crystal & space group & system & functional & remark & result \\
\hline
gas-phase conversion of MoF$_6$ to Mo(HCOO)F$_5$ via protonolysis by HCOOH with release of HF & - & - & ωB97M-V//ωB97X-D3(BJ) (ωB97X-V for some structures) & - & Eckart tunnelling factor κ at 100 °C for the highest TS 1; Eckart tunnelling factor κ at 200 °C for the highest TS 1; Eckart tunnelling factor κ at 300 °C for the highest TS 1; Eckart tunnelling factor κ at 400 °C for the highest TS 1 \\
the reaction CH3C(O)O* → CH2C(O)O* + H* on Rh(211) & - & - & rev-vdW-DF2 & this method missed its lab check & forward activation barrier from the adsorbed reactant 1.10 eV \\
nitrogen substituting for oxygen in amorphous indium gallium zinc oxide (In:Ga:Zn = 1:1:4) & - & at the oxygen site bound to zinc at 1.97 and 1.97 Å and to indium at 2.08 and 2.48 Å prior to defect formation & DD-PBE0 & a learned potential made the glass; not checked against measurements, and a related check on crystals missed; a single hole may be bound too weakly; one site in one model & transition level ε(+/0) measured down from the CBM 0.95 eV; transition level ε(0/−) measured down from the CBM 1.20 eV; transition level ε(+/0) measured from the VBM 2.31 eV; transition level ε(0/−) measured from the VBM 2.07 eV \\
magnesium oxide & - & B–F complex (B$_{Mg}$–F$_{O}$), energetically preferred configuration in each charge state & HSE & not checked against measurements & transition level ε(2+/+) measured from the VBM 5.20 eV; ∂(ε(+2/+1) − E$_{VBM}$)/∂P -15 meV/GPa; pressure coefficient of the energy separation from the (+2/+1) level up to the CBM 80 meV/GPa \\
asymmetric 44.4° grain boundary (1 -11 5)/(-1 -1 1) (Σ21) in fluorite NiSi2 & - & - & LAK + Landauer transport & the same calculation in r2SCAN missed its lab check on pure metals' clean boundaries & RA product 4.74 fΩ m²; mean electron reflectivity seen from the (1 $\bar{1}$1 5) grain 70.7 %; mean electron reflectivity seen from the ($\bar{1}$ $\bar{1}$ 1) grain 72.5 %; Landauer–Büttiker conductance per unit area 0.1511 ×10¹⁵ S/m² \\
aluminum nitride & - & Si dopant on a N site (Si$_{N}$), in the q = -1 charge state & r²SCAN & such values missed their lab check & nitrogen 1s initial-state chemical shift in binding energy, referenced to the perfect lattice and averaged over the 3 atoms in the lower-valued of 2 distinct sets lying 3.2 Å from the centre of the defect -0.65 eV; N 1s BE(defective) − BE(pristine), initial state only, 7-atom mean for the higher-valued of 2 kinds of site at 3.2 Å from the defect centre -0.59 eV \\
elementary step Co(CH$_2$CHCH$_2$)(CO)$_2$* + * → Co(CH$_2$CHCH$_2$)(CO)* + CO* on Co(0001) & - & - & r2SCAN+rVV10//rev-vdW-DF2 & this method puts whole depositions too far uphill; its magnetic state may differ from rev-vdW-DF2's & ΔE$_r$ (each adsorbed species calculated separately) -0.16 eV \\
Al–CH$_2$CHCH$_2$ bond cleavage in adsorbed Al(CH$_2$CHCH$_2$), giving Al* + CH$_2$CHCH$_2$*, on Al/Ni-terminated NiAl(110) & - & - & harmonic transition-state theory on RPBE//rev-vdW-DF2 & the saddle has no imaginary mode on a rigid slab & decadic logarithm of the forward rate coefficient in s⁻¹ at 200 °C -5.7; decadic logarithm of the forward rate coefficient in s⁻¹ at 300 °C -2.7; decadic logarithm of the forward rate coefficient in s⁻¹ at 400 °C -0.6; log10 of the reverse rate coefficient in s⁻¹ per surface site at 300 °C, for unit coverages of the reacting species 8.4 \\
Mo((CH3)3CN)(N(CH3)2) adsorbed on Si-terminated Mo3Si(110) & - & - & rev-vdW-DF2 & - & minimum Mo(ads)-Mo(surf) bond distance 2.43 Å; d$_{min}$(Mo–Si), adsorbate Mo to surface Si 2.59 Å; d$_{min}$(N–Si), adsorbate N to surface Si 1.80 Å; longest C-C bond length in the adsorbate 1.54 Å; longest intra-adsorbate Mo-N bond length 2.20 Å; longest intra-adsorbate C-N bond length 1.49 Å \\
(101)-oriented alpha-cristobalite SiO$_2$ with 4.9 Q3 Si-OH surface sites per nm² & - & band of the bend of CH bonded to two C and Ru (mixed with the C-C stretch of CH bonded to two C and Ru; wag of CH2 bonded to two C; the 2nd highest in wavenumber of 5 such; one mode per cell) at the reacting site after the step O-H* + Ru(EtCp)(dmpd) → O-Ru(EtCp)* + Hdmpd (dmpd = 2,4-dimethylpentadienyl), cell covering 1.6 square nanometres & r2SCAN+rVV10 & such values missed their lab check in r2SCAN+rVV10; the product may have lower forms & harmonic wavenumber 1329 1/cm \\
amorphous In-Ga-Zn oxide (In:Ga:Zn = 3:1:1) & - & Ga atom (bonded to 4 O; 3.59 Å from the defect) at an O vacancy (charge 0; the missing O was bonded to 3 In; nearest metals In at 1.7 Å, In at 1.8 Å, In at 2.2 Å, In at 3.2 Å and Ga at 3.6 Å) & r²SCAN & not checked against measurements; a learned potential made the glass; with the core hole its sign may differ & initial-state Ga 1s core-level binding energy shift relative to the Ga average in the defect-free film 0.14 eV; initial-state Ga 1s core-level binding energy shift relative to the same atom in the defect-free structure 0.02 eV \\
the bcc Mo(110) / 7.8 O atoms per nm² / fcc Cu(111) junction & - & listed from the bottom up, matched at 11:14 surface cells, strained by up to 1.7%, each crystal's close-packed rows turned from the last one's by 4° & r²SCAN & an idealized interface & net charge per unit area of the O from Bader analysis -8.8 e/nm² \\
HfO$_2$:Si (Pca2₁, Si on 6.25% of cation sites) & - & (111) film, -2% epitaxial strain, one Hf$_{30}$Si$_2$O$_{64}$ SQS supercell & r2SCAN+rVV10 & - & unit-cell volume per cation site 32.28 Å^3; mean polar shift of the anions from ideal fluorite positions 0.231 Å; σ$_{in}$-plane, mean (+ tensile, − compressive) -7.9 GPa \\
dimerized Si$_{0.5}$Ge$_{0.5}$(100)-(2×1) with all dimer atoms singly capped by fluorine & - & etch step (*Si)2SiF2 → the surface without it + SiF2(g) (SiF2 leaving; once the site has reacted with 1 F2), Si site with initial bond lengths Si–F 1.59 and 1.59 Å, Si–Si 2.34 and 2.34 Å, cleavage of the 2.34 Å bond, 1.22 nm² surface cell & HSE06-D3(BJ)//r2SCAN+rVV10 & r2SCAN+rVV10 missed its lab check on desorption; one random arrangement of the alloy & reaction energy for infinitely separated products 3.34 eV \\
wurtzite beryllium oxide & P6$_3$mc, #186 & Ru dopant on a Be site (Ru$_{Be}$) & DD-RSH-CAM & - & PL band width W(300 K) for electron capture by the +1 state 0.92 eV \\
melt-quenched amorphous InGaZnO$_4$ (quench rate 3 K/ps) & - & O atom (bonded to 2 In, 1 Ga and 1 Zn; 3.55 Å from the defect) at interstitial H (charge -1; as a hydroxyl; nearest metals Ga at 2.4 Å, Zn at 2.6 Å, Ga at 2.6 Å, In at 2.7 Å and In at 2.9 Å) & LAK on r2SCAN geometries & such values missed their lab check; a learned potential made the glass; metals trap two of the electrons, and in HSE06 such forms are almost never as stable as charge +1; includes a lasting rearrangement of the glass & ¹⁷O C_Q -1.46 MHz \\